Compound	System	Functional	Remark	Result
gaseous Ti(SH)3	name: tris(sulfanyl)titanium	PBE0-D3(BJ)//ωB97X-D3(BJ)	not checked against measurements	VIE 8.16 eV; adiabatic ionisation potential (AIP) 7.81 eV; E(neutral) − E(anion) with both at the neutral equilibrium geometry 1.40 eV; EA_ad 1.83 eV; anion vertical electron detachment energy (VEDE) 2.16 eV
gaseous MnI	name: manganese monoiodide	ωB97M-V//ωB97X-D3(BJ)	not checked against measurements	VIE 7.57 eV; adiabatic ionisation potential (AIP) 7.50 eV; EA_ad 1.73 eV
gaseous P(NH2)	name: amidophosphorus	r2SCAN-D4//ωB97X-D3(BJ)	not checked against measurements; a ground state's spin is unsure	VIE 7.83 eV; adiabatic ionisation potential (AIP) 7.60 eV; E(neutral) − E(anion) with both at the neutral equilibrium geometry 0.46 eV; EA_ad 0.50 eV
gaseous Mo(CO)2(PMe3)	name: dicarbonyl(trimethylphosphine)molybdenum	r2SCAN-D4//ωB97X-D3(BJ)	not checked against measurements	VIE 6.85 eV; adiabatic ionisation potential (AIP) 6.60 eV; E(neutral) − E(anion) with both at the neutral equilibrium geometry 0.83 eV; EA_ad 0.91 eV; anion vertical electron detachment energy (VEDE) 0.92 eV
gaseous Rh(SiH3)(CO)3	name: tricarbonyl(silyl)rhodium	ωB97M-V//ωB97X-D3(BJ)	not checked against measurements	VIE 8.52 eV; adiabatic ionisation potential (AIP) 8.07 eV; E(neutral) − E(anion) with both at the neutral equilibrium geometry 1.12 eV; EA_ad 1.47 eV; anion vertical electron detachment energy (VEDE) 2.34 eV
gaseous SiF(NH2)3	name: triaminofluorosilane	PBE0-D3(BJ)//ωB97X-D3(BJ)	not checked against measurements	VIE 9.23 eV; adiabatic ionisation potential (AIP) 8.77 eV
gaseous GeF2Cl	name: chlorodifluorogermyl radical	CCSD(T)//ωB97X-D3(BJ)	not checked against measurements	VIE 10.66 eV; adiabatic ionisation potential (AIP) 9.34 eV; E(neutral) − E(anion) with both at the neutral equilibrium geometry 3.00 eV; EA_ad 3.81 eV; anion vertical electron detachment energy (VEDE) 4.56 eV
gaseous MnCp(NH2)	name: amido(cyclopentadienyl)manganese	PBE0-D3(BJ)//ωB97X-D3(BJ)	not checked against measurements	VIE 7.16 eV; adiabatic ionisation potential (AIP) 7.04 eV; E(neutral) − E(anion) with both at the neutral equilibrium geometry 0.00 eV; EA_ad 0.13 eV; anion vertical electron detachment energy (VEDE) 0.36 eV